{"compound": "W2SrBaO8", "space_group": "I-4", "method": "DFT-PBEsol", "remark": "doubtful", "effective mass of electrons [m₀]": 1.94}
{"compound": "HfNAt", "space_group": "Pmmn", "method": "rev-vdW-DF2", "effective mass of electrons [m₀]": 0.38}
{"compound": "Ba4Si2Te5S3", "space_group": "P1", "method": "SCAN", "effective mass of electrons [m₀]": 0.65}
{"compound": "GaAg2BO4", "space_group": "I-4", "method": "DFT-r2SCAN", "effective mass of electrons [m₀]": 0.31}